Simulation summary

Compound & System & Theory & Remark & Result \\
\hline
gaseous InCpMe2 & name: (cyclopentadienyl)dimethylindium & G0W0@ωB97X-D3(BJ)//ωB97X-D3(BJ) & not checked against measurements & binding energy of occupied level 8 counted down from the HOMO, degenerate levels counted once 17.0 eV; binding energy of occupied level 9 counted down from the HOMO, degenerate levels counted once 17.6 eV; binding energy of occupied level 10 counted down from the HOMO, degenerate levels counted once 21.5 eV; binding energy of occupied level 11 counted down from the HOMO, degenerate levels counted once 21.9 eV; binding energy of occupied level 12 counted down from the HOMO, degenerate levels counted once 23.9 eV; binding energy of occupied level 13 counted down from the HOMO, degenerate levels counted once 24.0 eV \\
gaseous ZnEt(NCO) & name: ethyl(isocyanato)zinc & G0W0@ωB97X-D3(BJ)//ωB97X-D3(BJ) & not checked against measurements & binding energy of occupied level 8 counted down from the HOMO, degenerate levels counted once 15.2 eV; binding energy of occupied level 9 counted down from the HOMO, degenerate levels counted once 15.5 eV; binding energy of occupied level 10 counted down from the HOMO, degenerate levels counted once 16.7 eV; binding energy of occupied level 11 counted down from the HOMO, degenerate levels counted once 17.7 eV; binding energy of occupied level 12 counted down from the HOMO, degenerate levels counted once 18.6 eV; binding energy of occupied level 13 counted down from the HOMO, degenerate levels counted once 20.6 eV \\
gaseous Ge(SH)2 & name: bis(sulfanyl)germanium & G0W0@ωB97X-D3(BJ)//ωB97X-D3(BJ) & not checked against measurements & binding energy of occupied level 8 counted down from the HOMO, degenerate levels counted once 22.2 eV; binding energy of occupied level 9 counted down from the HOMO, degenerate levels counted once 23.3 eV \\
gaseous Ga(NCO)3 & name: tris(isocyanato)gallium & G0W0@ωB97X-D3(BJ)//ωB97X-D3(BJ) & not checked against measurements & binding energy of occupied level 8 counted down from the HOMO, degenerate levels counted once 18.2 eV; binding energy of occupied level 9 counted down from the HOMO, degenerate levels counted once 20.0 eV; binding energy of occupied level 10 counted down from the HOMO, degenerate levels counted once 28.1 eV; binding energy of occupied level 11 counted down from the HOMO, degenerate levels counted once 28.4 eV; binding energy of occupied level 12 counted down from the HOMO, degenerate levels counted once 29.5 eV; binding energy of occupied level 13 counted down from the HOMO, degenerate levels counted once 34.4 eV \\